compound; case; theory; remark; result
near-interfacial V_Ge center in a GeO2-on-Ge(001) stack; 5.1 Å into Ge from interface 1, 4-fold Ge-coordinated site; hybrid DFT (HSE06); "one site in one model; this method missed its lab check"; isotropic HFCC (73Ge) of the atom with the largest spin population, charge state -3 -139.9 MHz
oxygen interstitial (O_i) in the vicinity of the interface between HfO2/SiO2 and Si0.75Ge0.25(001) coherently strained to silicon; 0.0 Å into the Si0.75Ge0.25 from interface 1, the upper (001) face of Si0.75Ge0.25 against SiO2, bonded to 2 Si at charge 0, bonded to 2 Si at charge -2; hybrid DFT (HSE06); "one site in one model; its rebonding leaves an atom further out short of a bond; this method missed its lab check"; isotropic HFCC (73Ge) of the atom with the largest spin population, charge state -1 -147.7 MHz
O interstitial near the Al2O3–Ge(001) interface; 1.5 Å into the Ge from interface 2, the lower (001) face of Ge against Al2O3, bonded to 2 Ge at charge 0, bonded to 1 Al + 2 Ge at charge -2; hybrid DFT (HSE06); "one site in one model; this method missed its lab check"; isotropic HFCC (73Ge) of the atom with the largest spin population, charge state -1 -305.5 MHz